{"compound": "low-density amorphous InGaZnO₄ (4.75 g/cm³)", "system": "In atom (neighbours O at 2.06, 2.11, 2.17, 2.19 and 2.25 Å; nearest metal Zn at 2.99 Å; 4.74 Å from the defect) at an O vacancy (charge +1; the missing O was bonded to 2 In and 1 Ga; nearest metals Ga at 1.8 Å, In at 2.3 Å, In at 2.6 Å, Zn at 2.7 Å and Ga at 3.1 Å)", "method": "r2SCAN", "remark": "not checked against measurements; a learned potential made the glass; this method's Ga and In couplings were 30 to 70% too small in two measured radicals; the isotropic part lacks core polarization; this form is never the stable one in HSE06", "A_iso(¹¹⁵In) [MHz]": 76.6, "smallest-magnitude principal value of the ¹¹⁵In hyperfine tensor [MHz]": 74.6, "second-strongest principal hyperfine coupling to the indium-115 nucleus [MHz]": 74.8, "largest-magnitude principal value of the ¹¹⁵In hyperfine tensor [MHz]": 80.2}